Calculated properties

According to PBEsol + Kubo-Greenwood, randomly distributed substitutional Cl on Rh sites in rhodium aluminide (RhAl) (Pm-3m, #221) (concentration 6% on the rhodium sublattice, 2.8 per 100 sites overall, frozen ions, orientationally averaged) (remark: not checked against measurements; many defects may have changed form on relaxing) has a residual resistivity ρ<sub>0</sub> of 144 μΩ-cm and a residual electrical resistivity normalized by defect concentration of 51 μΩ cm per % of sites. At the HSE06 on r2SCAN geometries level, an H atom (of a hydroxyl; nearest O at 0.977 and 1.94 Å; its O has Zn at 2.03 Å (which has 4 O), In at 2.19 Å (5 O), Zn at 2.42 Å (5 O)) at interstitial H (charge +1; as a hydroxyl; nearest metals Ga at 2.3 Å, Zn at 2.5 Å, Zn at 2.5 Å, In at 2.6 Å and Zn at 2.7 Å) in InGaZnO<sub>4</sub> in the amorphous phase (remark: such values missed their lab check, which had only other elements; a learned potential made the glass) shows a ²H quadrupole coupling constant C_Q of 0.256 MHz and an electric field gradient asymmetry parameter of 0.06. According to HSE06-D3(BJ)//r2SCAN+rVV10, tricarbonyl(1,3-cyclohexadiene)ruthenium adsorbed on a-SiO<sub>2</sub> (4.1 OH/nm²) (supercell area of 1.45 nm²) (remark: not checked against measurements; one patch of a glass that a learned potential made; the slab has a lower form) has a molecular ΔE<sub>ads</sub> (negative for binding) of -1.04 eV. According to binary-encounter-Bethe (BEB) theory on Hartree-Fock orbitals with an ωB97M-V threshold, gaseous GaCl3(NHMe2) (name: trichloro(dimethylamine)gallium) (remark: not checked against measurements) has an electron-impact ionisation rate coefficient for Maxwellian electrons at kT = 2 eV of 2.8e-16 m³/s, an electron-impact ionisation rate coefficient for Maxwellian electrons at kT = 3 eV of 2.8e-15 m³/s, an electron-impact ionisation rate coefficient for Maxwellian electrons at kT = 5 eV of 2.2e-14 m³/s and an electron-impact ionisation rate coefficient for Maxwellian electrons at kT = 10 eV of 1.2e-13 m³/s. According to rev-vdW-DF2//r2SCAN+rVV10, the reaction HfCp(OMe)3 → Hf(C5H5)(OMe)2* + OMe* (HfCp(OMe)3 = (cyclopentadienyl)trimethoxohafnium) at a full inhibitor layer of butanethiol (bound by BuSH → C4H9S* + ½ H2; 5.7 per nm²), less one molecule per cell, on clean Ru(0001) (supercell area of 1.57 nm²) (remark: not checked against measurements; from a constrained structure, not a true saddle) has a ΔE<sub>TS</sub> (vs. separated reactants) of 3.17 eV, an activation energy E<sub>a</sub> referenced to the adsorbed state of 3.71 eV and an increase in TS energy caused by the inhibitor, relative to the uninhibited surface, each at its best site of 5.02 eV. At the PBEsol ΔSCF on r2SCAN+rVV10 geometries level, a C atom (bonded to 2 H, C and S) of intact adsorbed HexSH on amorphous HfO2 with 6.7 OH per nm² (coverage 0.84 per nm²) (remark: its lab check passed, but had no case like this; one small patch, and a learned potential made the glass) shows a C 1s binding energy (referenced to the vacuum level of the adsorbate-free surface, calibrated to one measured line) of 290.05 eV. According to r2SCAN, a Zn atom (neighbours O at 1.97, 1.99, 2.13 and 2.17 Å; H at 1.76 Å; nearest metal Zn at 2.92 Å; 1.76 Å from the defect) at interstitial H (charge 0; as H on metal; nearest metals Zn at 1.7 Å, Zn at 1.8 Å, In at 3.0 Å, In at 3.1 Å and Zn at 3.2 Å) in amorphous In-Zn-O with In:Zn = 1:1 (remark: a learned potential made the glass; the structure isn't a minimum in HSE06; the isotropic part lacks core polarization; this form is never the stable one in HSE06) has a Fermi contact term a<sub>iso</sub> for ⁶⁷Zn of -25.5 MHz, a ⁶⁷Zn hyperfine principal value (smallest in magnitude) of -7.8 MHz, a principal value of A(⁶⁷Zn) with the second-largest magnitude of -27.5 MHz and a ⁶⁷Zn hyperfine coupling A<sub>zz</sub> (largest-magnitude principal value) of -41.2 MHz. According to HISS, Sr on Ga's site in wurtzite GaN (P63mc) (net spin 2 μB at charge +1 and 1 μB at charge 0) (remark: such values missed their lab check) has a photoluminescence linewidth at 0 K for recombination of a conduction-band electron with the defect in charge state +1 of 0.41 eV.